Calculations on SiSe2 [Ibam] with r²SCAN+D3(BJ) (remark: doubtful: it relaxed to a cell whose proportions differ from the given one's by over 8%) yield a median optical excitation energy of 6.592 eV.
Calculations on CoAg2Sb8 [P-1] with PBEsol yield a volume per atom of 24.1 Å³/atom.
With HSE06, we obtain for AlAu3O6 [C2/m] (+1% strain applied along the [010] axis) (remark: doubtful: two programs disagree under PBEsol) a volume per atom of 12.3 Å³/atom.
Calculations on Sr2HgSn [P4/mmm] (P4/mmm order with 67% unlike pairs) with GAM yield a mean density of states in a window of roughly ±0.4 eV centred on EF of 0.522 states/eV per atom.